Formula; Case; Functional; Magnetic moment within the As's atomic spheres (at 138.56 fs) [μB]; Magnetic moment within the As's atomic spheres (at 174.14 fs) [μB]
In0.5Ga0.5As(110) surface without adsorbates; recoil ejection of As from the surface, kick along the outward normal to As, 2 As-Ga and 1 As-In bonds to the surface, 0.18 Å below the highest atom, 1.46 nm² cell at 0 K, one trajectory at 7.593 eV recoil; r2SCAN molecular dynamics; 1.18; 1.24